MnFe3PdNi (space group Pm) by HSE06 => calculated energy band gap 0.00 eV
ZrGe2 (space group Fddd, No. 70) by SCAN => calculated energy band gap 0.00 eV [lab value: ZrGe2 (oC12 (ZrSi2), Cmcm): band gap 0 eV (a metal, no gap)]
Au2Cs2TeSe (space group Amm2, No. 38), 1:1 superlattice by LDA => calculated energy band gap 1.49 eV
InAlPd6 (space group Fm-3m, No. 225), 1:1 superlattice by HSE06 => calculated energy band gap 0.00 eV